Computed values

* MnNi3Ge2 (space group P21/m, monoclinic): r2SCAN meta-GGA density 8.29 g/cm³, energy above competing phases 28 meV/atom, cohesive energy 4.43 eV/atom, states at Fermi level 0.51 per eV per atom
* Pm2YSi2 (space group P4/mbm): r2SCAN meta-GGA density 5.72 g/cm³, energy above competing phases -20 meV/atom, states at Fermi level 0.57 per eV per atom